Calculations on ordered Ba₀.₅Sr₀.₅Zr₀.₅Ti₀.₅O₃ in I4̄ with PBE0 (remark: doubtful: it includes the strain energy of another functional's geometry) yield a formation energy referenced to the I4̄2m phases of BaSrZr₂O₆ and BaSrTi₂O₆ of 3.557 meV per atom.